Computed values

## AlCa2Ge4Pt3 in P-4m2, V_{Ca} (q = 0) defect, relative to the pure elements, supercell of 30 atoms
DFT (PBEsol) results
remark: doubtful
defect formation energy: 3.66 eV

## LiNiF3 in R-3, neutral Ni-on-Li antisite, 40-atom cell, from the pure elements
DFT (r2SCAN) results
defect formation energy: 5.23 eV

## Ga2OSc6 in Fm-3m, Ga_{Sc} (q = 0) defect, relative to the pure elements, supercell of 36 atoms
mBEEF results
remark: doubtful: it includes the strain energy of another functional's geometry
defect formation energy: 0.16 eV

## Fe15Si in Pm-3m, neutral Fe vacancy (site 1 of 4), 32-atom cell, Fe-rich
PET-OMat-S (machine-learned potential) results
defect formation energy: 2.17 eV

## CdGeO4Zn in Cm, V_{Cd} (q = 0) defect (5-fold site), relative to the pure elements, supercell of 28 atoms
AM05 results
remark: doubtful: it includes the strain energy of another functional's geometry
defect formation energy: 3.92 eV

## AgAuIn6Ni4 in P2/m, Ag_{Ni} (q = 0) defect (site 3 of 4), relative to the pure elements, supercell of 36 atoms
BEEF-vdW results
remark: doubtful: it includes the strain energy of another functional's geometry
defect formation energy: 1.06 eV

## PtSe4Te, V_{Se} (q = 0) defect (next to 2 Pt and 1 Te) in a sheet, relative to the pure elements, supercell of 36 atoms
SG4 results
remark: doubtful: it includes the strain energy of another functional's geometry
defect formation energy: 1.35 eV

## B3Ga4P7 in Cm, V_{P} (q = 0) defect (site 2 of 7), relative to the pure elements, supercell of 42 atoms
hybrid DFT (HSE06) results
remark: doubtful: it includes the strain energy of another functional's geometry
defect formation energy: 3.49 eV

## Ge6SSe4Te in P3m1, V_{Te} (q = 0) defect, relative to the pure elements, supercell of 48 atoms
DFT (r2SCAN) results
defect formation energy: 1.72 eV

## CrIr6Ti in P-6m2, C_{i} (q = 0) defect, relative to the pure elements, supercell of 24 atoms
optB88-vdW results
remark: doubtful: it includes the strain energy of another functional's geometry
defect formation energy: 2.42 eV

## CoMg4 in I4/m, V_{Co} (q = 0) defect, cobalt-rich, 60 atoms/cell
DFT (PBEsol) results
remark: doubtful: the cells may be in different spin or electronic states, so their differences needn't come from the stated change
defect formation energy: 0.27 eV

## HgSb2 in P-3m1, N_{i} (q = 0) defect, antimony-rich, 27 atoms/cell
DFT (PBEsol) results
defect formation energy: 1.67 eV

## Rb2KAg3Sb2 in R-3m, neutral Rb-on-K antisite, 32-atom cell, from the pure elements
DFT (r2SCAN) results
defect formation energy: -0.13 eV

## Ni2SnY5 in Fmmm, V_{Y} (q = 0) defect (14-fold site), relative to the pure elements, supercell of 32 atoms
MACE-MPA-0 (machine-learned potential) results
defect formation energy: 1.08 eV

## kononovite (FMgNaO4S), V_{F} (q = 0) defect, relative to the pure elements, supercell of 32 atoms
DFT (r2SCAN) results
defect formation energy: 7.17 eV

## YRS (YbRh2Si2) in I4/mmm, Si_{Rh} (q = 0) defect, relative to the pure elements, supercell of 25 atoms
DFT-LDA results
remark: doubtful: it includes the strain energy of another functional's geometry
defect formation energy: 2.43 eV

## BaPtIrGe2 in I-4m2, neutral Ge vacancy, 25-atom cell, from the pure elements
DFT (r2SCAN) results
defect formation energy: 1.68 eV

## CaIn5Pd in P4/mmm, V_{Pd} (q = 0) defect, relative to the pure elements, supercell of 28 atoms
DFT (r2SCAN) results
defect formation energy: 1.89 eV

## Al4AsIn2P5 in P3m1, V_{P} (q = 0) defect (site 5 of 5), relative to the pure elements, supercell of 48 atoms
hybrid DFT (HSE06) results
remark: doubtful: it includes the strain energy of another functional's geometry
defect formation energy: 2.73 eV

## vanadium ditelluride (VTe2) in P-6m2, Vac_{V} (q = 0) defect (site 3 of 3), tellurium-rich, 36 atoms/cell
r2SCAN+D3(BJ) results
remark: doubtful: it includes the strain energy of another functional's geometry
defect formation energy: 1.42 eV

## Cd7ZnS6Se2 in P3m1, neutral S vacancy (site 6 of 6), 48-atom cell, from the pure elements
DFT (r2SCAN) results
defect formation energy: 3.10 eV

## In5AsSb4 in Cm, neutral In-on-Sb antisite (site 3 of 4), 30-atom cell, from the pure elements
DFT (r2SCAN) results
remark: doubtful
defect formation energy: 1.51 eV

## CGe3Si2Sn2 in Cmm2, V_{Ge} (q = 0) defect (next to 3 Si and 1 Sn), relative to the pure elements, supercell of 32 atoms
PET-OMAD-S (machine-learned potential) results
defect formation energy: 2.34 eV

## W2Se3Te in P-6m2, neutral W vacancy (site 1 of 3), 36-atom cell, from the pure elements
SevenNet-0 (machine-learned potential) results
remark: doubtful: it includes the strain energy of another functional's geometry
defect formation energy: 2.83 eV